Relaxed structures from a DFT study of P at the coincidence interface of Ru(0001) with two sheets of graphene

They can include metastable forms and reference structures, such as a clean host or a free molecule. Learned potentials proposed many of the starting structures, and made any amorphous part.

A periodic cell (C64PRu90), relaxed in r2SCAN+rVV10 with the first 45 atoms held:
155
Lattice="9.4387 2.3355 0 -6.7419 7.0064 0 -5.3935 1.557 21.6788" pbc="T T T"
C 0.652 2.34 15.32
C -6.762 7.011 15.32
C -4.403 7.597 15.32
C -5.752 7.985 15.275
C -1.706 1.754 15.358
C -3.054 2.145 15.386
C -0.696 2.728 15.373
C 3.01 2.925 15.358
C 1.661 3.314 15.373
C -3.391 3.509 15.397
C 5.372 3.507 15.397
C -4.739 3.899 15.386
C 4.023 3.898 15.386
C -5.076 5.262 15.358
C 3.686 5.261 15.397
C -6.424 5.65 15.373
C -4.065 6.236 15.373
C -8.11 7.398 15.373
C -3.393 8.57 15.373
C -1.033 4.089 15.487
C -2.381 4.481 15.474
C 1.326 4.673 15.488
C 2.339 5.649 15.474
C -2.72 5.847 15.488
C 2.005 7.013 15.487
C -2.046 8.182 15.487
C 0.319 8.764 15.488
C -1.033 9.153 15.474
C -0.021 5.062 15.56
C -0.358 6.428 15.624
C -1.71 6.819 15.56
C 0.657 7.403 15.56
Ru -3.054 1.765 18.671
Ru -7.096 4.091 18.667
Ru -4.411 4.089 18.671
Ru -1.71 4.089 18.667
Ru 1.001 4.087 18.668
Ru 3.694 4.088 18.671
Ru -8.449 6.44 18.668
Ru -5.756 6.429 18.675
Ru -3.065 6.421 18.668
Ru -0.358 6.428 18.653
Ru -7.097 8.766 18.675
Ru -4.402 8.759 18.675
Ru -1.707 8.768 18.667
Ru -0.361 0.196 1.177
Ru -1.71 2.532 1.159
Ru 0.986 2.533 1.163
Ru 3.686 2.534 1.159
Ru 6.381 2.533 1.157
Ru -3.058 4.867 1.16
Ru -0.361 4.868 1.164
Ru 2.336 4.866 1.159
Ru 5.032 4.868 1.158
Ru -4.406 7.202 1.162
Ru -1.709 7.204 1.164
Ru 0.987 7.204 1.159
Ru 3.685 7.202 1.158
Ru 0.986 0.972 3.293
Ru -3.06 3.31 3.291
Ru -0.363 3.306 3.296
Ru 2.335 3.311 3.293
Ru 5.029 3.309 3.29
Ru 7.727 3.307 3.293
Ru -4.406 5.642 3.298
Ru -1.71 5.642 3.297
Ru 0.986 5.64 3.291
Ru 3.685 5.64 3.286
Ru -3.056 7.977 3.29
Ru -0.361 7.978 3.294
Ru 2.335 7.978 3.292
Ru -1.707 2.542 5.414
Ru 0.978 2.536 5.418
Ru 3.681 2.524 5.421
Ru 6.368 2.516 5.41
Ru -3.065 4.864 5.43
Ru -0.362 4.85 5.433
Ru 2.335 4.863 5.422
Ru 5.03 4.86 5.427
Ru -7.107 7.198 5.43
Ru -4.403 7.187 5.413
Ru -1.706 7.2 5.429
Ru 0.971 7.193 5.412
Ru 3.699 7.187 5.411
Ru -1.729 0.982 7.523
Ru 2.329 3.293 7.545
Ru -5.747 7.968 7.522
Ru 2.337 7.951 7.519
Ru -3.064 3.293 7.551
Ru -0.356 3.296 7.574
Ru 5.037 3.306 7.551
Ru -4.416 5.642 7.561
Ru -1.701 5.64 7.555
Ru 0.98 5.64 7.558
Ru 3.674 5.632 7.559
Ru -3.063 7.97 7.55
Ru -0.363 7.976 7.573
P -7.141 7.172 9.347
Ru -1.693 2.544 9.634
Ru 0.985 2.475 9.644
Ru 3.721 2.524 9.579
Ru -5.757 4.841 9.619
Ru -3.06 4.836 9.571
Ru 2.282 4.824 9.595
Ru -0.359 4.902 9.637
Ru 5.02 4.886 9.631
Ru -4.388 7.179 9.625
Ru -1.748 7.198 9.611
Ru 0.995 7.202 9.59
Ru -0.345 9.546 9.609
C 3.752 2.751 11.81
C 3.402 4.133 11.798
C 2.055 4.548 11.847
C -3.012 4.718 11.795
C 1.351 2.171 11.945
C -3.676 2.357 11.916
C -1.322 2.93 11.941
C -2.661 3.335 11.87
C 1.038 3.542 11.862
C -0.31 3.935 11.874
C 4.418 5.11 11.851
C -0.623 5.309 11.921
C -1.985 5.695 11.852
C -2.312 7.058 11.906
C -3.697 7.433 11.906
C -4.028 8.794 11.868
C -5.38 4.153 12.017
C -4.371 5.114 11.986
C 6.11 3.326 12.131
C -4.713 6.476 12.1
C -1.642 9.368 12.094
C 1.721 5.896 12.189
C 0.381 6.278 12.229
C -1.306 8.016 12.192
C -0.984 1.588 12.282
C 2.725 6.867 12.291
C -6.387 8.215 12.285
C -6.044 6.862 12.367
C -8.733 7.626 12.382
C 0.032 7.628 12.395
C -7.046 5.885 12.482
C 1.042 8.604 12.513
Ru -4.407 2.532 20.714
Ru -1.708 2.536 20.712
Ru -5.755 4.867 20.711
Ru -3.057 4.868 20.71
Ru -0.359 4.871 20.704
Ru 2.342 4.868 20.709
Ru -9.798 7.206 20.711
Ru -7.103 7.205 20.71
Ru -4.404 7.201 20.711
Ru -1.706 7.202 20.705
Ru 0.987 7.204 20.705
Ru -5.752 9.54 20.711
Ru -3.053 9.542 20.71

A periodic cell (C64PRu90), relaxed in r2SCAN+rVV10 with the first 45 atoms held:
155
Lattice="9.4387 2.3355 0 -6.7419 7.0064 0 -5.3935 1.557 21.6788" pbc="T T T"
C 0.652 2.34 15.32
C -6.762 7.011 15.32
C -4.403 7.597 15.32
C -5.752 7.985 15.275
C -1.706 1.754 15.358
C -3.054 2.145 15.386
C -0.696 2.728 15.373
C 3.01 2.925 15.358
C 1.661 3.314 15.373
C -3.391 3.509 15.397
C 5.372 3.507 15.397
C -4.739 3.899 15.386
C 4.023 3.898 15.386
C -5.076 5.262 15.358
C 3.686 5.261 15.397
C -6.424 5.65 15.373
C -4.065 6.236 15.373
C -8.11 7.398 15.373
C -3.393 8.57 15.373
C -1.033 4.089 15.487
C -2.381 4.481 15.474
C 1.326 4.673 15.488
C 2.339 5.649 15.474
C -2.72 5.847 15.488
C 2.005 7.013 15.487
C -2.046 8.182 15.487
C 0.319 8.764 15.488
C -1.033 9.153 15.474
C -0.021 5.062 15.56
C -0.358 6.428 15.624
C -1.71 6.819 15.56
C 0.657 7.403 15.56
Ru -3.054 1.765 18.671
Ru -7.096 4.091 18.667
Ru -4.411 4.089 18.671
Ru -1.71 4.089 18.667
Ru 1.001 4.087 18.668
Ru 3.694 4.088 18.671
Ru -8.449 6.44 18.668
Ru -5.756 6.429 18.675
Ru -3.065 6.421 18.668
Ru -0.358 6.428 18.653
Ru -7.097 8.766 18.675
Ru -4.402 8.759 18.675
Ru -1.707 8.768 18.667
Ru -0.358 0.202 1.172
Ru -1.704 2.535 1.177
Ru 0.99 2.537 1.172
Ru 3.684 2.536 1.177
Ru 6.383 2.54 1.16
Ru -3.057 4.87 1.16
Ru -0.361 4.871 1.164
Ru 2.341 4.871 1.159
Ru 5.035 4.873 1.157
Ru -4.403 7.209 1.173
Ru -1.706 7.211 1.163
Ru 0.993 7.206 1.163
Ru 3.688 7.211 1.177
Ru 0.99 0.98 3.332
Ru -3.055 3.316 3.296
Ru -0.356 3.314 3.3
Ru 2.334 3.316 3.299
Ru 5.037 3.315 3.296
Ru 7.734 3.31 3.3
Ru -1.706 5.65 3.293
Ru 3.687 5.65 3.296
Ru -4.4 5.654 3.299
Ru 0.992 5.651 3.292
Ru -3.056 7.985 3.301
Ru -0.359 7.987 3.293
Ru 2.339 7.988 3.3
Ru -1.72 2.542 5.426
Ru 0.991 2.514 5.446
Ru 3.699 2.544 5.426
Ru 6.381 2.535 5.422
Ru -3.053 4.87 5.422
Ru -0.352 4.875 5.425
Ru 2.339 4.874 5.422
Ru 5.035 4.872 5.419
Ru -7.08 7.219 5.447
Ru -4.424 7.217 5.447
Ru -1.707 7.2 5.426
Ru 0.985 7.211 5.425
Ru 3.689 7.193 5.426
Ru -1.719 0.994 7.547
Ru -0.386 3.317 7.544
Ru 2.359 3.316 7.547
Ru -4.411 5.63 7.547
Ru -3.037 8.008 7.545
Ru 2.351 7.958 7.545
Ru -3.059 3.341 7.563
Ru 5.061 3.304 7.563
Ru -1.698 5.63 7.57
Ru 3.666 5.632 7.563
Ru 1.003 5.666 7.569
Ru -0.378 7.987 7.57
P -5.751 7.984 7.732
Ru 0.97 2.541 9.582
Ru 2.332 4.846 9.618
Ru -3.071 4.889 9.618
Ru -0.35 4.875 9.576
Ru 5.036 4.87 9.58
Ru -7.092 7.185 9.583
Ru -4.388 7.222 9.584
Ru -1.706 7.197 9.577
Ru 0.983 7.211 9.576
Ru -0.333 9.548 9.618
Ru 3.706 2.537 9.656
Ru -1.716 2.55 9.657
Ru -5.76 4.853 9.659
C 0.662 2.367 11.85
C -4.399 2.533 11.812
C -5.412 6.619 11.825
C -7.095 8.374 11.824
C -4.733 8.954 11.826
C -1.704 1.759 11.862
C 3.023 2.921 11.863
C -3.374 3.517 11.903
C 5.38 3.489 11.907
C -5.076 5.253 11.862
C 3.676 5.263 11.905
C -6.785 6.998 11.85
C -4.376 7.575 11.851
C -2.016 3.131 11.962
C -6.108 4.297 11.964
C 2.659 4.305 11.96
C -3.696 4.877 11.958
C -9.461 7.758 11.96
C -2.374 9.512 11.966
C 0.327 3.716 12.196
C -7.786 6.034 12.198
C -3.039 7.19 12.195
C -1.012 4.101 12.258
C 1.33 4.686 12.28
C -2.7 5.838 12.277
C 1.989 7.016 12.262
C -2.036 8.158 12.26
C 0.312 8.752 12.28
C -1.361 5.448 12.473
C 0.997 6.04 12.476
C -0.695 7.787 12.475
C -0.353 6.425 12.591
Ru -4.403 2.535 20.727
Ru -1.708 2.54 20.711
Ru -5.755 4.868 20.711
Ru -3.055 4.868 20.709
Ru -0.361 4.872 20.708
Ru 2.341 4.873 20.709
Ru -9.799 7.208 20.709
Ru -7.102 7.207 20.714
Ru -4.402 7.205 20.714
Ru -1.705 7.208 20.708
Ru 0.991 7.204 20.708
Ru -5.751 9.543 20.714
Ru -3.05 9.541 20.711

A periodic cell (C64PRu91), relaxed in r2SCAN+rVV10 with the first 45 atoms held:
156
Lattice="9.4387 2.3355 0 -6.7419 7.0064 0 -5.3935 1.557 21.6788" pbc="T T T"
C 0.652 2.34 15.32
C -6.762 7.011 15.32
C -4.403 7.597 15.32
C -5.752 7.985 15.275
C -1.706 1.754 15.358
C -3.054 2.145 15.386
C -0.696 2.728 15.373
C 3.01 2.925 15.358
C 1.661 3.314 15.373
C -3.391 3.509 15.397
C 5.372 3.507 15.397
C -4.739 3.899 15.386
C 4.023 3.898 15.386
C -5.076 5.262 15.358
C 3.686 5.261 15.397
C -6.424 5.65 15.373
C -4.065 6.236 15.373
C -8.11 7.398 15.373
C -3.393 8.57 15.373
C -1.033 4.089 15.487
C -2.381 4.481 15.474
C 1.326 4.673 15.488
C 2.339 5.649 15.474
C -2.72 5.847 15.488
C 2.005 7.013 15.487
C -2.046 8.182 15.487
C 0.319 8.764 15.488
C -1.033 9.153 15.474
C -0.021 5.062 15.56
C -0.358 6.428 15.624
C -1.71 6.819 15.56
C 0.657 7.403 15.56
Ru -3.054 1.765 18.671
Ru -7.096 4.091 18.667
Ru -4.411 4.089 18.671
Ru -1.71 4.089 18.667
Ru 1.001 4.087 18.668
Ru 3.694 4.088 18.671
Ru -8.449 6.44 18.668
Ru -5.756 6.429 18.675
Ru -3.065 6.421 18.668
Ru -0.358 6.428 18.653
Ru -7.097 8.766 18.675
Ru -4.402 8.759 18.675
Ru -1.707 8.768 18.667
Ru 5.029 4.874 1.146
Ru -4.407 7.211 1.149
Ru -1.71 7.212 1.15
Ru 3.683 7.208 1.15
Ru -0.365 0.203 1.152
Ru -1.713 2.539 1.152
Ru 0.986 2.54 1.152
Ru 3.684 2.542 1.154
Ru 6.377 2.54 1.151
Ru -3.06 4.872 1.151
Ru -0.365 4.875 1.161
Ru 2.332 4.876 1.153
Ru 0.985 7.208 1.157
Ru 0.985 0.979 3.276
Ru -3.067 3.315 3.274
Ru -0.365 3.317 3.282
Ru 2.334 3.326 3.283
Ru 5.028 3.319 3.282
Ru 7.722 3.312 3.274
Ru -4.414 5.657 3.271
Ru -1.714 5.655 3.283
Ru 0.981 5.652 3.281
Ru 3.679 5.651 3.28
Ru -3.067 7.995 3.276
Ru -0.362 7.988 3.286
Ru 2.331 7.989 3.28
Ru -1.741 2.525 5.387
Ru 1.01 2.534 5.378
Ru 3.675 2.548 5.42
Ru 6.376 2.538 5.417
Ru -3.093 4.857 5.384
Ru -0.369 4.876 5.409
Ru 2.331 4.87 5.418
Ru 5.034 4.875 5.415
Ru -7.108 7.222 5.406
Ru -4.414 7.21 5.404
Ru -1.719 7.239 5.374
Ru 0.974 7.219 5.415
Ru 3.674 7.212 5.39
Ru -1.713 0.962 7.543
Ru -0.362 3.238 7.458
Ru -3.066 3.31 7.526
Ru -4.432 5.668 7.529
Ru -1.788 5.704 7.454
Ru 0.982 5.654 7.532
Ru 3.685 5.665 7.536
Ru -5.751 8.02 7.535
Ru -3.054 7.999 7.543
Ru -0.38 7.982 7.546
Ru 2.344 8 7.523
Ru 2.33 3.325 7.556
Ru 5.023 3.309 7.557
P -0.854 4.6 9.153
Ru 1.01 7.304 9.547
Ru -5.756 4.869 9.594
Ru -3.156 4.877 9.614
Ru 2.409 4.874 9.566
Ru 5.02 4.883 9.577
Ru -7.091 7.193 9.612
Ru -1.69 7.189 9.621
Ru -4.394 7.256 9.581
Ru -0.331 9.529 9.615
Ru -1.752 2.498 9.65
Ru 3.714 2.535 9.666
Ru 0.961 2.612 9.674
Ru 0.266 5.315 10.826
C -4.349 2.46 11.837
C -5.355 6.529 11.834
C -4.313 7.497 11.806
C -1.638 1.678 11.861
C 0.731 2.286 11.927
C -3.31 3.437 11.873
C 5.447 3.411 11.884
C -3.635 4.801 11.917
C -5.032 5.161 11.909
C -6.724 6.912 11.914
C -9.392 7.668 11.928
C -7.029 8.29 11.854
C -4.664 8.885 11.865
C 3.091 2.855 11.988
C -1.953 3.05 11.96
C -2.306 9.436 11.967
C -2.968 7.112 12.149
C 3.759 5.183 12.203
C -1.959 8.078 12.235
C -6.02 4.212 12.269
C 2.768 4.214 12.284
C -2.643 5.762 12.262
C -7.708 5.963 12.348
C 0.4 3.616 12.36
C -0.956 4.011 12.356
C 0.388 8.68 12.35
C -0.629 7.729 12.539
C 1.426 4.593 12.556
C -1.313 5.37 12.55
C 2.099 6.956 12.558
C -0.285 6.366 12.716
C 1.097 5.977 12.77
Ru -4.407 2.536 20.709
Ru -1.711 2.54 20.707
Ru -5.756 4.871 20.707
Ru -3.058 4.87 20.704
Ru -0.36 4.873 20.699
Ru 2.338 4.872 20.704
Ru -9.8 7.208 20.706
Ru -7.104 7.207 20.705
Ru -4.407 7.204 20.701
Ru -1.708 7.206 20.702
Ru 0.986 7.207 20.698
Ru -5.752 9.544 20.706
Ru -3.055 9.542 20.709

A slab (C64PRu91), relaxed in r2SCAN+rVV10 with the first 45 atoms held:
156
Lattice="9.4387 2.3355 0 -6.7419 7.0064 0 0 0 32.23" pbc="T T F"
C 0.99 0.979 9.718
C 2.339 0.591 9.763
C 3.349 1.564 9.815
C 0.652 2.34 9.763
C 9.419 2.34 9.763
C -0.696 2.728 9.815
C 8.071 2.727 9.815
C 3.01 2.925 9.8
C 1.661 3.314 9.815
C 5.372 3.507 9.839
C 4.023 3.898 9.829
C 7.733 4.089 9.8
C 6.385 4.48 9.829
C 3.686 5.261 9.839
C 6.048 5.844 9.839
C -4.065 6.236 9.815
C 4.7 6.234 9.829
C 4.363 7.597 9.8
C 3.015 7.985 9.815
C 4.696 1.176 9.93
C 7.061 1.758 9.931
C 5.709 2.147 9.916
C -1.033 4.089 9.93
C -2.381 4.481 9.916
C 1.326 4.673 9.931
C 2.339 5.649 9.916
C -2.72 5.847 9.931
C 2.005 7.013 9.93
C -0.021 5.062 10.002
C -1.71 6.819 10.002
C 0.657 7.403 10.002
C -0.358 6.428 10.066
Ru -0.355 1.76 13.117
Ru 2.34 1.753 13.117
Ru 5.035 1.762 13.11
Ru -1.71 4.089 13.11
Ru 1.001 4.087 13.111
Ru 3.694 4.088 13.114
Ru 6.385 4.1 13.114
Ru -5.756 6.429 13.117
Ru -3.065 6.421 13.111
Ru -0.358 6.428 13.096
Ru 2.343 6.426 13.11
Ru 5.028 6.424 13.114
Ru 0.99 8.775 13.111
C -0.381 1.274 6.467
C 1.979 1.857 6.467
C 0.631 2.247 6.467
C 4.339 2.441 6.489
C 2.99 2.83 6.478
C -2.066 3.025 6.486
C 6.698 3.025 6.489
C 5.35 3.414 6.49
C 0.293 3.609 6.486
C -1.055 3.998 6.495
C 7.71 3.998 6.479
C 2.653 4.193 6.487
C 1.305 4.582 6.497
C -3.752 4.777 6.486
C 5.013 4.777 6.486
C 3.664 5.166 6.488
C -1.392 5.36 6.509
C -2.74 5.75 6.497
C 6.024 5.75 6.487
C 0.968 5.944 6.511
C -0.381 6.333 6.518
C -5.437 6.528 6.468
C 3.327 6.528 6.488
C 1.979 6.917 6.499
C -3.078 7.112 6.489
C -4.426 7.501 6.469
C 4.339 7.501 6.479
C -0.718 7.696 6.513
C -2.066 8.085 6.499
C 1.642 8.28 6.491
C 0.294 8.669 6.501
C 2.653 9.253 6.47
Ru 6.384 2.536 15.148
Ru -1.707 2.537 15.159
Ru 0.994 2.537 15.156
Ru 3.691 2.534 15.159
Ru 9.078 2.535 15.156
Ru -3.055 4.869 15.156
Ru -0.357 4.871 15.152
Ru 2.34 4.871 15.158
Ru 5.037 4.869 15.163
Ru -4.402 7.204 15.156
Ru -1.704 7.205 15.151
Ru 0.99 7.206 15.151
Ru 3.686 7.203 15.158
Ru -0.358 1.757 17.284
Ru 2.339 1.754 17.289
Ru 5.037 1.755 17.293
Ru -1.708 4.093 17.289
Ru 0.989 4.092 17.286
Ru 3.686 4.091 17.285
Ru 6.384 4.09 17.296
Ru -5.753 6.426 17.288
Ru -3.054 6.428 17.287
Ru -0.358 6.427 17.279
Ru 2.337 6.429 17.289
Ru 5.036 6.427 17.29
Ru 0.988 8.762 17.293
Ru -1.707 2.534 19.426
Ru 0.99 2.533 19.419
Ru 3.687 2.534 19.426
Ru 6.384 2.533 19.417
Ru 9.081 2.535 19.426
Ru -3.057 4.869 19.421
Ru -0.359 4.87 19.419
Ru 2.339 4.87 19.419
Ru 5.033 4.869 19.427
Ru -4.403 7.203 19.421
Ru -1.706 7.202 19.426
Ru 0.989 7.204 19.426
Ru 3.687 7.205 19.421
Ru -0.358 1.756 21.544
Ru 0.99 4.092 21.55
Ru 3.687 4.092 21.545
Ru -0.359 6.427 21.545
Ru 2.339 1.757 21.559
Ru 5.038 1.756 21.562
Ru -1.706 4.09 21.56
Ru 6.383 4.089 21.562
Ru -5.753 6.429 21.563
Ru -3.054 6.426 21.563
Ru 2.336 6.427 21.56
Ru 5.034 6.426 21.564
Ru 0.988 8.765 21.562
Ru -1.705 2.535 23.69
Ru 0.992 2.539 23.69
Ru 3.687 2.535 23.69
Ru 6.385 2.534 23.674
Ru 9.077 2.54 23.695
Ru -3.057 4.868 23.685
Ru -0.355 4.867 23.69
Ru 2.335 4.869 23.689
Ru 5.033 4.864 23.695
Ru -4.4 7.205 23.685
Ru -1.699 7.207 23.695
Ru 0.99 7.205 23.69
Ru 3.687 7.209 23.685
Ru 2.342 1.744 25.735
Ru -0.33 1.78 25.73
Ru -1.718 4.096 25.735
Ru 0.989 4.093 25.732
Ru 3.652 4.105 25.73
Ru -5.763 6.437 25.735
Ru -3.04 6.433 25.734
Ru -0.353 6.391 25.73
Ru 2.349 6.438 25.735
Ru 5.032 6.413 25.734
Ru 4.933 1.699 25.794
Ru 6.384 4.21 25.794
Ru 1.092 8.705 25.795
P 6.383 2.535 27.351

A slab (C64PRu91), relaxed in r2SCAN+rVV10 with the first 45 atoms held:
156
Lattice="9.4387 2.3355 0 -6.7419 7.0064 0 0 0 32.23" pbc="T T F"
C 0.99 0.979 9.718
C 2.339 0.591 9.763
C 3.349 1.564 9.815
C 0.652 2.34 9.763
C 9.419 2.34 9.763
C -0.696 2.728 9.815
C 8.071 2.727 9.815
C 3.01 2.925 9.8
C 1.661 3.314 9.815
C 5.372 3.507 9.839
C 4.023 3.898 9.829
C 7.733 4.089 9.8
C 6.385 4.48 9.829
C 3.686 5.261 9.839
C 6.048 5.844 9.839
C -4.065 6.236 9.815
C 4.7 6.234 9.829
C 4.363 7.597 9.8
C 3.015 7.985 9.815
C 4.696 1.176 9.93
C 7.061 1.758 9.931
C 5.709 2.147 9.916
C -1.033 4.089 9.93
C -2.381 4.481 9.916
C 1.326 4.673 9.931
C 2.339 5.649 9.916
C -2.72 5.847 9.931
C 2.005 7.013 9.93
C -0.021 5.062 10.002
C -1.71 6.819 10.002
C 0.657 7.403 10.002
C -0.358 6.428 10.066
Ru -0.355 1.76 13.117
Ru 2.34 1.753 13.117
Ru 5.035 1.762 13.11
Ru -1.71 4.089 13.11
Ru 1.001 4.087 13.111
Ru 3.694 4.088 13.114
Ru 6.385 4.1 13.114
Ru -5.756 6.429 13.117
Ru -3.065 6.421 13.111
Ru -0.358 6.428 13.096
Ru 2.343 6.426 13.11
Ru 5.028 6.424 13.114
Ru 0.99 8.775 13.111
C 2.308 0.582 6.489
C 4.668 1.166 6.519
C -0.388 1.361 6.489
C 7.028 1.75 6.521
C 1.971 1.945 6.488
C 0.623 2.334 6.49
C 9.387 2.334 6.49
C 4.331 2.529 6.509
C 2.983 2.918 6.5
C -2.074 3.113 6.509
C 6.691 3.113 6.509
C 5.342 3.502 6.51
C 0.286 3.696 6.511
C -1.062 4.085 6.52
C 7.702 4.086 6.5
C 2.645 4.28 6.51
C 1.297 4.669 6.521
C -3.759 4.864 6.508
C 5.005 4.864 6.507
C 3.657 5.253 6.511
C -1.4 5.448 6.533
C -2.748 5.837 6.519
C 6.016 5.837 6.51
C 0.96 6.032 6.534
C -0.388 6.421 6.54
C -5.445 6.616 6.488
C 3.32 6.616 6.51
C 1.971 7.005 6.521
C -3.085 7.2 6.51
C 4.331 7.589 6.5
C -0.725 7.784 6.533
C 1.634 8.368 6.511
Ru -1.705 7.205 15.148
Ru -1.707 2.537 15.155
Ru 0.993 2.536 15.157
Ru 3.691 2.534 15.159
Ru 6.383 2.536 15.157
Ru 9.079 2.535 15.156
Ru -3.055 4.869 15.158
Ru -0.357 4.872 15.152
Ru 2.341 4.87 15.154
Ru 5.036 4.87 15.163
Ru -4.402 7.204 15.156
Ru 0.989 7.206 15.152
Ru 3.686 7.204 15.158
Ru -0.359 1.756 17.288
Ru 2.338 1.755 17.287
Ru 5.036 1.755 17.29
Ru -1.706 4.091 17.286
Ru 0.991 4.093 17.285
Ru 3.687 4.091 17.293
Ru 6.383 4.09 17.293
Ru -5.752 6.427 17.29
Ru -3.054 6.428 17.286
Ru -0.36 6.428 17.283
Ru 2.338 6.426 17.287
Ru 5.035 6.429 17.288
Ru 0.99 8.76 17.285
Ru -1.709 2.533 19.419
Ru 0.99 2.535 19.421
Ru 3.689 2.534 19.425
Ru 6.382 2.535 19.425
Ru 9.08 2.534 19.422
Ru -3.055 4.869 19.422
Ru -0.359 4.87 19.42
Ru 2.34 4.868 19.419
Ru 5.035 4.866 19.426
Ru -4.403 7.203 19.423
Ru -1.707 7.207 19.419
Ru 0.989 7.204 19.422
Ru 3.685 7.204 19.423
Ru -0.357 1.756 21.555
Ru 2.339 1.757 21.553
Ru 5.035 1.756 21.575
Ru -1.709 4.093 21.554
Ru 0.99 4.089 21.554
Ru 3.687 4.091 21.575
Ru 6.383 4.092 21.574
Ru -5.752 6.427 21.561
Ru -3.056 6.426 21.556
Ru -0.356 6.429 21.554
Ru 2.338 6.428 21.556
Ru 5.035 6.426 21.554
Ru 0.989 8.762 21.553
Ru -1.694 2.541 23.661
Ru 0.994 2.536 23.694
Ru 3.685 2.532 23.696
Ru 6.387 2.534 23.696
Ru 9.079 2.539 23.689
Ru -3.055 4.866 23.693
Ru -0.357 4.87 23.691
Ru 2.328 4.877 23.661
Ru 5.036 4.874 23.695
Ru -4.398 7.206 23.69
Ru -1.706 7.193 23.661
Ru 0.988 7.207 23.693
Ru 3.686 7.202 23.69
Ru 2.303 1.738 25.738
Ru -0.357 1.757 25.728
Ru -1.705 4.091 25.727
Ru 0.99 4.095 25.727
Ru -5.751 6.428 25.732
Ru -3.055 6.426 25.727
Ru -0.36 6.426 25.727
Ru 2.336 6.43 25.728
Ru 5.036 6.467 25.738
Ru 1.024 8.743 25.738
Ru 5.042 1.765 25.795
Ru 3.69 4.082 25.795
Ru 6.374 4.095 25.796
P 5.034 3.315 27.52

A slab (C64PRu90), relaxed in r2SCAN+rVV10 with the first 45 atoms held:
155
Lattice="9.4387 2.3355 0 -6.7419 7.0064 0 0 0 32.23" pbc="T T F"
C 0.99 0.979 9.718
C 2.339 0.591 9.763
C 3.349 1.564 9.815
C 0.652 2.34 9.763
C 9.419 2.34 9.763
C -0.696 2.728 9.815
C 8.071 2.727 9.815
C 3.01 2.925 9.8
C 1.661 3.314 9.815
C 5.372 3.507 9.839
C 4.023 3.898 9.829
C 7.733 4.089 9.8
C 6.385 4.48 9.829
C 3.686 5.261 9.839
C 6.048 5.844 9.839
C -4.065 6.236 9.815
C 4.7 6.234 9.829
C 4.363 7.597 9.8
C 3.015 7.985 9.815
C 4.696 1.176 9.93
C 7.061 1.758 9.931
C 5.709 2.147 9.916
C -1.033 4.089 9.93
C -2.381 4.481 9.916
C 1.326 4.673 9.931
C 2.339 5.649 9.916
C -2.72 5.847 9.931
C 2.005 7.013 9.93
C -0.021 5.062 10.002
C -1.71 6.819 10.002
C 0.657 7.403 10.002
C -0.358 6.428 10.066
Ru -0.355 1.76 13.117
Ru 2.34 1.753 13.117
Ru 5.035 1.762 13.11
Ru -1.71 4.089 13.11
Ru 1.001 4.087 13.111
Ru 3.694 4.088 13.114
Ru 6.385 4.1 13.114
Ru -5.756 6.429 13.117
Ru -3.065 6.421 13.111
Ru -0.358 6.428 13.096
Ru 2.343 6.426 13.11
Ru 5.028 6.424 13.114
Ru 0.99 8.775 13.111
C 2.281 0.581 6.475
C 4.64 1.165 6.504
C -0.416 1.36 6.475
C 7 1.749 6.506
C 1.943 1.944 6.475
C 0.595 2.333 6.476
C 9.36 2.333 6.477
C 4.303 2.527 6.494
C 2.955 2.917 6.486
C -2.102 3.111 6.494
C 6.663 3.111 6.495
C 5.315 3.5 6.496
C 0.258 3.695 6.497
C -1.09 4.084 6.505
C 7.674 4.084 6.486
C 2.618 4.279 6.496
C 1.269 4.668 6.507
C -3.787 4.863 6.494
C 4.977 4.863 6.493
C 3.629 5.252 6.497
C -1.427 5.447 6.517
C -2.776 5.836 6.504
C 5.989 5.836 6.495
C 0.932 6.031 6.519
C -0.416 6.42 6.525
C -5.473 6.614 6.475
C 3.292 6.615 6.496
C 1.944 7.004 6.507
C -3.113 7.198 6.495
C 4.303 7.588 6.486
C -0.753 7.782 6.518
C 1.606 8.366 6.498
Ru -1.707 2.538 15.159
Ru 0.992 2.536 15.155
Ru 3.691 2.535 15.16
Ru 6.383 2.537 15.159
Ru 9.081 2.534 15.153
Ru -3.056 4.869 15.156
Ru -0.357 4.872 15.151
Ru 2.341 4.869 15.158
Ru 5.036 4.87 15.165
Ru -4.405 7.202 15.153
Ru -1.704 7.206 15.152
Ru 0.989 7.205 15.15
Ru 3.685 7.207 15.155
Ru -0.357 1.756 17.286
Ru 2.337 1.756 17.286
Ru 5.037 1.754 17.286
Ru -1.706 4.092 17.288
Ru 0.989 4.092 17.288
Ru 3.685 4.09 17.289
Ru 6.384 4.092 17.289
Ru -5.753 6.426 17.304
Ru -3.055 6.426 17.284
Ru -0.359 6.427 17.285
Ru 2.336 6.428 17.285
Ru 5.036 6.428 17.288
Ru 0.989 8.76 17.285
Ru -1.708 2.535 19.421
Ru 0.99 2.535 19.427
Ru 3.688 2.536 19.422
Ru 6.381 2.534 19.422
Ru 9.08 2.533 19.419
Ru -3.055 4.869 19.428
Ru -0.359 4.869 19.424
Ru 2.337 4.868 19.42
Ru 5.035 4.866 19.422
Ru -4.405 7.205 19.419
Ru -1.705 7.205 19.421
Ru 0.988 7.204 19.428
Ru 3.686 7.205 19.42
Ru -0.357 1.761 21.55
Ru -3.052 6.423 21.549
Ru 2.332 6.426 21.549
Ru 5.04 6.425 21.55
Ru 2.336 1.762 21.55
Ru 5.033 1.756 21.563
Ru -1.714 4.091 21.562
Ru 0.993 4.085 21.562
Ru 3.687 4.093 21.563
Ru 6.384 4.089 21.563
Ru -5.752 6.426 21.563
Ru -0.356 6.433 21.561
Ru 0.984 8.759 21.551
Ru -1.702 2.531 23.696
Ru 0.988 2.542 23.692
Ru 3.686 2.526 23.697
Ru 6.391 2.539 23.697
Ru 9.079 2.534 23.657
Ru -3.048 4.868 23.692
Ru -0.359 4.871 23.685
Ru 2.338 4.876 23.696
Ru 5.027 4.875 23.697
Ru -4.404 7.207 23.657
Ru -1.712 7.202 23.696
Ru 0.984 7.2 23.692
Ru 3.688 7.205 23.657
P -5.752 6.425 25.633
Ru -0.376 1.763 25.745
Ru 2.342 1.767 25.744
Ru 5.09 1.759 25.736
Ru 3.661 4.041 25.737
Ru -1.675 4.055 25.741
Ru 1.005 4.139 25.741
Ru 6.351 4.14 25.737
Ru -3.041 6.439 25.745
Ru -0.406 6.418 25.742
Ru 2.34 6.41 25.745
Ru 5.042 6.419 25.745
Ru 0.977 8.763 25.745
